Formula	Space group	Theory	Remark	net magnetization [μB/atom]	experiment
NbNCl<sub>2</sub>	No. 44	r²SCAN+rVV10	-	0.00	-
diiron nitride	No. 58	DFT (r2SCAN)	-	0.00	Fe2N (ζ, Pbcn): saturation moment per atom = 0.033 μB (0 K)
Ag2CdSiO4	Pna21	r²SCAN+rVV10	-	0.00	-
hafnium(IV) nitride	No. 227	DFT (r2SCAN)	-	0.00	-
CeRu2P2	I4/mmm, #139	DFT (r2SCAN)	the magnetic order is undecided	0.13	-
CeThO4	P4/mmm	DFT (r2SCAN)	-	0.00	-
BaMg<sub>2</sub>Ge<sub>2</sub>	No. 129	DFT (r2SCAN)	-	0.00	-
Sc2ON	I41/amd	DFT-PBEsol	-	0.00	-
BaCuGa	No. 187	DFT (r2SCAN)	-	0.21	-
Fe<sub>3</sub>Rh<sub>2</sub>Sn	No. 164	r²SCAN+rVV10	-	1.70	-
Zr<sub>2</sub>Pb<sub>2</sub>C	No. 164	r²SCAN+rVV10	the magnetic order is undecided	0.07	-
CaMgCd<sub>4</sub>Sb<sub>4</sub>	No. 164	r²SCAN+rVV10	-	0.00	-